At the rev-vdW-DF2 level, the band of the Si-O stretch of OH bonded to Si (mixed with the bend of OH bonded to Si; motion of the slab's own bonds; 5 modes per cell) at the reacting site before the step O-H* + Hf(MeCp)2Me(OMe) → O-Hf(MeCp)2(OMe)* + CH4 on α-cristobalite SiO2(101) with a single-silanol density of 4.9 nm⁻² (computational cell 1.6 nm² in area) (remark: such values missed their lab check in r2SCAN+rVV10) shows an intensity-weighted harmonic frequency ΣI_iω_i/ΣI_i of 894 1/cm.